Computed values

compound	symmetry	theory	result
Ti2CrCo	P4/mmm, No. 123	MACE-MPA-0 (machine-learned potential)	VRH shear modulus G 57.49 GPa; VRH Young's modulus 154.9 GPa; single-crystal elastic constant C11 271.1 GPa; single-crystal elastic constant C12 119.8 GPa; single-crystal elastic constant C13 116.3 GPa; single-crystal elastic constant C33 270.1 GPa
SrEuMg2Bi4	Cmcm, No. 63	GGA-PBEsol	VRH shear modulus G 21.87 GPa; VRH Young's modulus 54.51 GPa; highest zone-center phonon frequency of the computed cell 262.5 cm⁻¹; maximum atom-resolved spin moment 6.835 μ_B; ΔH_mix relative to EuMgBi2 (I4/mmm) and SrMgBi2 (I4/mmm) 5.026 meV/atom; Poisson's ratio ν_H in the Hill approximation 0.246